Simulation summary

* beta-Ga₂O₃, Sn–vacancy defect pair (SnGa–VGa), charge 0, spin 1, on the Ga site with 4 O at a mean 1.84 Å and the Ga site with 4 O at a mean 1.84 Å, about C2h symmetry, nucleus: Sn with 6 O at 2.03 to 2.06 Å, part of the defect, 3.68 Å from the atom with the most spin: DD-PBE0 on HSE06 geometries site spin magnetisation (Voronoi-cell integration) -0.001 electrons
* free-standing HfO₂ slab (parent phase: polar orthorhombic Pca21, orientation: (011), cation layers: 8), c as the polar axis, biaxial strain of -3%, OH⁻/H⁺ adsorbed on the positive/negative polar surfaces, 1 each per 35 Å²: HSE06 on r2SCAN+rVV10 geometries (remark: not checked against measurements; the bare film is only metastable; it may have no barrier to the lower form; sensitive to the arrangement of H; only metastable) Δ(E_vac − E_VBM) relative to the bare film (bulk VBM, mean of the two faces) -0.50 eV